Q: What does rev-vdW-DF2 give for the reaction TiCp(NH)Cl* → TiCpCl* + NH* on N/Ti-terminated TiN(100)?
A: The transition-state Ti–N bond length for the bond being broken is 2.98 Å, the rigid-slab imaginary frequency at the first-order saddle point, given as a positive number is 122 cm⁻¹, the net Bader charge of the adsorbate at the transition state is -0.77 e and the zero-point energy correction to the forward activation energy is -0.04 eV.